formula & space group & method & result \\
\hline
HfNiC$_2$ & P4/nmm, No. 129 & r2SCAN & mass per unit volume 10.80 g cm⁻³; mean nearest-neighbour (NN) spacing 1.762 Å; a 3.336 Å; length of lattice vector c 7.214 Å; mean distance between the hafnium site and the 5 closest atoms 2.326 Å \\
Nb$_2$As$_2$P & Cm, No. 8 & r2SCAN & mass per unit volume 6.606 g cm⁻³; mean nearest-neighbour (NN) spacing 2.465 Å; a 18.70 Å; cell parameter along the b axis 3.458 Å; length of lattice vector c 6.016 Å; interaxial angle β in the conventional cell 108.6 ° \\